crystal, space group, system, method, calculated electronic band gap [eV]
Ga₄₁Mo₈O, No. 1, without spin polarization, DFT (r2SCAN), 0.0